Ba3Rh4Sn4 (I-42m); HSE06; average DOS within approximately ±0.4 eV of the Fermi level 0.443 states/eV per atom
Ta2NbCN2 (Cm), W substituting for Ta (site 2 of 4), 1 in 12; MS-B86bl; average DOS within approximately ±0.4 eV of the Fermi level 0.376 states/eV per atom
TaPd2 (Immm); HSE06; average DOS within approximately ±0.4 eV of the Fermi level 0.452 states/eV per atom
MgAu5As (P4/mmm), neutral Mg vacancy (VMg), calculated in a cell of 28 atoms; PBEsol; average DOS within approximately ±0.4 eV of the Fermi level 0.374 states/eV per atom
Ca4Mg (Cc), neutral interstitial N (N_i), calculated in a cell of 30 atoms; HISS; average DOS within approximately ±0.4 eV of the Fermi level 0.731 states/eV per atom
Ca2Ni3GaSi4 (C222), Ag replacing Ni (AgNi) (4-fold site), site fraction 1/9; PBEsol (remark: doubtful: it relaxed to a cell whose proportions differ from the given one's by over 8%); average DOS within approximately ±0.4 eV of the Fermi level 0.362 states/eV per atom
Ba2NiAuAs2 (P-6m2), neutral As vacancy (VAs) (next to 3 Ni), calculated in a cell of 24 atoms; PBEsol; average DOS within approximately ±0.4 eV of the Fermi level 0.502 states/eV per atom; spin polarization ratio near the Fermi energy -2.15 %; net μ_spin per cell 0.213 μB; maximum atom-resolved spin moment 0.062 μB
Zr2AuAg (P4mm), neutral interstitial C (C_i), calculated in a cell of 32 atoms; vdW-DF3-opt1; average DOS within approximately ±0.4 eV of the Fermi level 0.594 states/eV per atom
BaMg4Ge3 (P4/mmm), neutral Ge vacancy (VGe) (8-fold site), calculated in a cell of 32 atoms; BEEF-vdW; average DOS within approximately ±0.4 eV of the Fermi level 0.258 states/eV per atom
TaCoTe5 (Cmcm); rVV10; average DOS within approximately ±0.4 eV of the Fermi level 0.644 states/eV per atom; G_H 17.91 GPa; modulus of elasticity (Hill average) 46.77 GPa; Hill-averaged Poisson ratio 0.306
RuCo7Ni4 (P3m1), Pd substituting for Ni (site 4 of 4), 25% Pd; PBEsol; average DOS within approximately ±0.4 eV of the Fermi level 1.097 states/eV per atom; spin polarization ratio near the Fermi energy -46.54 %; net μ_spin per cell 13.2 μB; maximum atom-resolved spin moment 1.715 μB
HfGa2Al3 (P-4m2); r2SCAN; average DOS within approximately ±0.4 eV of the Fermi level 0.348 states/eV per atom